Simulation summary

r²SCAN+rVV10 run on Tl2TeSe4 in No. 12 finished: E_form = -0.23 eV per atom
r²SCAN+rVV10 run on CoSO3·H2O in No. 14 finished: E_form = -1.18 eV per atom
GGA-PBE run on Ta2Be in No. 140 finished: E_form = -0.17 eV per atom
r²SCAN+U run on Ba3Mn2MoO9 in No. 160 finished: E_form = -2.57 eV per atom
r²SCAN+rVV10 run on RbLiHfTe3 in No. 11 finished: E_form = -1.14 eV per atom
r²SCAN+rVV10 run on CsRb2TaTe5 in No. 8 finished: E_form = -0.80 eV per atom
r²SCAN+rVV10 run on TlBaBiSnTe5 in No. 36 finished: E_form = -0.67 eV per atom
r2SCAN meta-GGA run on TaIr7 in No. 123 finished: E_form = -0.35 eV per atom